First-principles data

| Formula | Functional | Remark | ΔH_mix from the Fm-3m end members Al and Co [meV/atom] |
|---|---|---|---|
| γ′-AlCo3 | PBE | doubtful: it includes the strain energy of another functional's geometry | -156.9 |